ωB97X-D3(BJ) predicts that the ligand-exchange pathway from RhHF5 + BH3 to RhH2F4 + BH2F in the gas phase has a length of the reacting B–H bond in the second reactant of 1.20 Å, a Mayer bond order in reactant 2 of the B–H bond involved in the reaction of 0.98 and a net atomic charge of B in the second reactant from Hirshfeld analysis of 0.18 e.